Calculated properties

At the r2SCAN level, MnCoGa (I4mm) shows a rigidity modulus of 71 GPa and an elastic modulus of 186 GPa.
At the r2SCAN level, NdCoSi (P4/nmm) shows a rigidity modulus of 42 GPa and an elastic modulus of 105 GPa.
According to r2SCAN, Pt2Ba3O7 (Cc) has a rigidity modulus of 33 GPa and an elastic modulus of 86 GPa.
At the r²SCAN+rVV10 level, TaTl3Se4 (I-43m) shows a rigidity modulus of 8 GPa and an elastic modulus of 21 GPa.
At the r2SCAN level, Y3CBi (Cmmm) shows a rigidity modulus of 46 GPa and an elastic modulus of 113 GPa.
At the r2SCAN level, rock-salt SnSb (Fm-3m) shows a rigidity modulus of 33 GPa and an elastic modulus of 82 GPa.
According to r2SCAN, CoCe3C4 (P-1) has a rigidity modulus of 40 GPa and an elastic modulus of 104 GPa.
At the r²SCAN+U level, CrScSr3O6 (R-3c) shows a rigidity modulus of 74 GPa and an elastic modulus of 185 GPa.
At the r2SCAN level, Sn3GaBa2 (Cm) shows a rigidity modulus of 25 GPa and an elastic modulus of 62 GPa.
According to r²SCAN+rVV10, Al2ZnTi (P4/mmm) has a rigidity modulus of 92 GPa and an elastic modulus of 219 GPa.
According to r2SCAN, GaZn2AgSe4 (I-42m) has a rigidity modulus of 24 GPa and an elastic modulus of 63 GPa.
At the r2SCAN level, AlCuSm (P-62m) shows a rigidity modulus of 37 GPa and an elastic modulus of 97 GPa.